Simulation summary

the K12SiTe3F10(110) surface (Im-3m, No. 229) was studied in DFT (r2SCAN), where its semilocal ionisation energy equals 2.62 eV and its semilocal electron affinity equals -0.52 eV.
the Sr3As2S6(11-20) surface (R3c, No. 161) (against: CdTe) was studied in r²SCAN+rVV10, where its semilocal ionisation energy equals 5.35 eV and its semilocal electron affinity equals 3.01 eV.
the Ho2BaTe4(100) surface (Pnma, No. 62) (against: TiO2) was studied in r²SCAN+rVV10 (remark: 4f levels left out), where its semilocal ionisation energy equals 4.22 eV and its semilocal electron affinity equals 3.20 eV.
the Al2CsSbTe2(001) surface (P-4m2, No. 115) was studied in r²SCAN+rVV10, where its semilocal ionisation energy equals 1.60 eV and its semilocal electron affinity equals 0.17 eV.
Within r²SCAN+rVV10, the W2TlCs3S8(010) surface (Pc, No. 7) (against: water) is found to have a semilocal ionisation energy of 5.82 eV and a semilocal electron affinity of 3.52 eV.
Within r²SCAN+rVV10, the K2NiF4-type ZrBa2S4(001) surface (against: TiO2) is found to have a semilocal ionisation energy of 4.69 eV and a semilocal electron affinity of 3.83 eV.
Within r²SCAN+rVV10, the MgLi2GeSe4(010) surface (Pmn21, No. 31) (against: water) is found to have a semilocal ionisation energy of 5.92 eV and a semilocal electron affinity of 3.67 eV.
Within r²SCAN+rVV10, the (0001) surface of Al2GeS4 (P-3m1) is found to have a semilocal ionisation energy of 4.73 eV and a semilocal electron affinity of 3.19 eV.
The (010) surface of Ge3Se5F2 (C2221) was studied in r²SCAN+rVV10, where its semilocal ionisation energy equals 7.42 eV and its semilocal electron affinity equals 5.42 eV.
the Pb2K2O3(301) surface (I213, No. 199) was studied in DFT (r2SCAN), where its semilocal ionisation energy equals 3.08 eV and its semilocal electron affinity equals 1.04 eV.
Within r²SCAN+rVV10, the VSbO5(010) surface (P2/c, No. 13) is found to have a semilocal ionisation energy of 8.02 eV and a semilocal electron affinity of 6.28 eV.
the Sn3PdO8(010) surface (Cmmm, No. 65) was studied in r²SCAN+rVV10, where its semilocal ionisation energy equals 7.62 eV and its semilocal electron affinity equals 6.57 eV.
The (0001) surface of Li2Cr2O7 (P-3) was studied in r²SCAN+rVV10, where its semilocal ionisation energy equals 9.85 eV and its semilocal electron affinity equals 7.62 eV.
Within r²SCAN+rVV10, the hafnium molybdate(0001) surface (P-3m1, No. 164) is found to have a semilocal ionisation energy of 9.18 eV and a semilocal electron affinity of 5.42 eV.
the TlNaF4(10-10) surface (P63mc, No. 186) was studied in r²SCAN+rVV10, where its semilocal ionisation energy equals 9.47 eV and its semilocal electron affinity equals 6.28 eV.
Within r²SCAN+rVV10, the (100) surface of U2B2O8(SeO3) (P-1) is found to have a semilocal ionisation energy of 7.33 eV and a semilocal electron affinity of 5.53 eV.
the TlInB2O6(10-14) surface (R-3, No. 148) was studied in r²SCAN+rVV10, where its semilocal ionisation energy equals 7.45 eV and its semilocal electron affinity equals 5.27 eV.
the Hg2H3F3O2(001) surface (P21, No. 4) was studied in r²SCAN+rVV10, where its semilocal ionisation energy equals 8.27 eV and its semilocal electron affinity equals 6.44 eV.
Within r²SCAN+rVV10, the Re2Ta2CrO15(001) surface (P-1, No. 2) (remark: the crystal distorts in a learned potential) is found to have a semilocal ionisation energy of 8.97 eV and a semilocal electron affinity of 7.50 eV.
the AlMg2Cs2SbTe3(010) surface (Cm, No. 8) was studied in r²SCAN+rVV10, where its semilocal ionisation energy equals 2.32 eV and its semilocal electron affinity equals 0.33 eV.
the Ag4SCl2(100) surface (Fd-3m, No. 227) was studied in r²SCAN+rVV10 (remark: the crystal distorts in a learned potential), where its semilocal ionisation energy equals 6.34 eV and its semilocal electron affinity equals 5.36 eV.
Within r²SCAN+rVV10, the AlK2ICl4(110) surface (Pbcm, No. 57) (remark: about 0.8 eV more on a face of like energy) is found to have a semilocal ionisation energy of 5.16 eV and a semilocal electron affinity of 1.41 eV.
Within r²SCAN+rVV10, the (001) surface of Sr2Bi2O7 (Imma) (against: TiO2) is found to have a semilocal ionisation energy of 5.86 eV and a semilocal electron affinity of 5.05 eV.
the TiPbO4(010) surface (P2/c, No. 13) was studied in r²SCAN+rVV10 (remark: about 0.4 eV more on a face of like energy), where its semilocal ionisation energy equals 7.21 eV and its semilocal electron affinity equals 5.17 eV.